DFT results

Compound & Space group & Functional & Result \\
\hline
rock-salt HgS & - & r²SCAN & density of electronic states g(E) within roughly 0.2 eV on either side of the Fermi level 0.410 states/eV per atom; average vF 5.144 10⁵ m/s; arithmetic mean of the Voigt and Reuss shear moduli 15.77 GPa; VRH Young's modulus 44.30 GPa; C11 87.54 GPa; C12 72.03 GPa \\
Cd1 S1 Te2 Zn2 & #8 & Stillinger-Weber (force field) & lowest ω_opt(Γ) (< 0 if imaginary) 72.66 cm⁻¹ \\